{"formula": "InGaZnO4 (amorphous, low density, 4.75 g/cm³)", "case": "Ga atom (bonded to 4 O; 3.00 Å from the defect) at an O vacancy (charge +2; the missing O was bonded to 1 In, 1 Ga and 1 Zn; nearest metals In at 2.4 Å, Zn at 2.5 Å, Ga at 3.0 Å, Ga at 3.4 Å and Zn at 3.8 Å)", "xc": "LAK on r2SCAN geometries", "remark": "such values missed their lab check; a learned potential made the glass; includes a lasting rearrangement of the glass", "quadrupole coupling C_Q of ⁷¹Ga [MHz]": -8.6}